Within HSE06 hybrid DFT, the Na_Si defect in zircon (ZrSiO4) (remark: this charge state isn't settled) is found to have a closest sodium–oxygen distance, charge state +3 of 2.16 Å, a Na off-site displacement, q = +3 of 1.70 Å, a closest sodium–oxygen distance, charge state +2 of 2.00 Å, a Na off-site displacement, q = +2 of 1.78 Å, a closest sodium–oxygen distance, charge state +1 of 1.99 Å and a Na off-site displacement, q = +1 of 1.65 Å.